DFT results

crystal; space group; system; theory; result; measured
Ti6VW3Si6; P312; -; PBE; volume 15.1 Å³/atom; -
Lu-Pt-Ni-Bi compound Lu₃Pt₂NiBi₃; Imm2; -; PET-OMat-S+D3(BJ) (machine-learned potential); volume 22.9 Å³/atom; -
LiSr3SbO6; R-3c; neutral Sr vacancy, 44-atom cell; PBE; "net magnetic moment of the simulation cell (spin only) 2 μ_B; largest atomic spin magnetic moment 0.124 μ_B"; -
ClFeP; Pmn2₁; -; PBE; "VRH shear modulus G 57.18 GPa; Hill-averaged Young's modulus 139.6 GPa; ν_VRH 0.221; vL (polycrystal) 6.045 km/s; S-wave velocity of the polycrystalline material 3.618 km/s"; -
Mo2C; Pbcn; (001) surface, 10.4 Å film; PBEsol; workfunction 3.73 eV; Mo2C (phase not stated): work function 4.74 eV
Au-In-Sn compound AuInSn; C2/m; (110) surface, 10.7 Å film; LDA (VWN); N(E) within ~0.2 eV of EF 0.471 states/eV per atom; -
(010) CGeSi₆ surface; Cm; 7.3 Å film; PBEsol; N(E) within ~0.2 eV of EF 0.239 states/eV per atom; -
BiGe₂SbTe₅; R3m; -; LDA; "VRH shear modulus G 19.29 GPa; Hill-averaged Young's modulus 49.55 GPa; C11 78.69 GPa; C12 25.05 GPa"; -